NaNbO$_2$S (P4/mmm), P = 5 GPa | SCAN (remark: doubtful) | hole mass (harmonic mean over directions): 0.467 m_e
HfZrSn$_2$S$_8$ (C2/m), ε_[010] = -0.5%, uniaxial | HSE06@PBE | calculated smallest direct gap: 1.218 eV
ScBN2 (P-6m2), on the lattice of AlBN2 | DFT-LDA | density of states within about 0.2 eV of the Fermi level: 0.440 states/eV per atom | mean Fermi velocity: 2.736 10⁵ m/s
Ca2TiPtO6 (C2/m), +0.5% biaxial strain in the (010) plane | MACE-MPA-0+D3(BJ) (machine-learned potential) | energy relative to the unstrained cell: 0.661 meV/atom | mean in-plane stress, positive in tension: 1.863 GPa
Cu2InAlO4 (P-3m1) | SevenNet-0 (machine-learned potential) | lowest optical phonon at the zone centre (negative if imaginary): 41.46 cm⁻¹
HfCrN$_2$ (P$\bar{6}$m2) | GGA-PBEsol | density: 10.75 g/cm³ | mean distance to the nearest neighbour: 2.129 Å | lattice constant a: 2.994 Å | lattice constant c: 5.143 Å | mean distance from the Cr site to its 6 nearest neighbours: 2.103 Å
Bi$_2$Al$_4$O$_9$ (Pbam) | DFT-LDA | calculated smallest direct gap: 2.697 eV
wurtzite CuCl (P63mc), +1.6% uniaxial strain along [1-100], other dimensions held | r²SCAN+D3(BJ) | mean electron mass: 0.27 electron masses [expt.: unstrained CuCl (F-43m): electron mass = 0.43 m_e]
Cr$_2$NbMoN$_4$ (P3m1), +1% equibiaxial strain in (0001) | PET-OMat-S (machine-learned potential) | volume: 9.6 Å³ per atom
KTi2CP (No. 99) | GGA-PBEsol | lattice constant a: 4.030 Å | lattice constant c: 6.613 Å | density: 2.750 g/cm³ | mean distance to the nearest neighbour: 2.309 Å | shortest distance from C to its first shell of neighbours: 2.081 Å | longest distance from C to its first shell of neighbours: 2.081 Å
ScPb$_2$BiO$_6$ (P4/mmm) | RPBE | volume: 15.6 Å³ per atom
Sc$_4$Se$_3$Te$_3$ (P2/m) | DFT-LDA | energy of formation: -1.47 eV per atom